Compound & Method & Remark & Peak energy of the proposed reaction pathway with respect to the adsorbed reactant [eV] & Barrier along the proposed path, relative to the gas-phase reactant [eV] \\
\hline
the reaction BH2I* → BH2* + I* on Mo(321) & r2SCAN+rVV10//rev-vdW-DF2 & the same calculation in rev-vdW-DF2 missed its lab check; no saddle was found on the path & 0.00 & -3.64 \\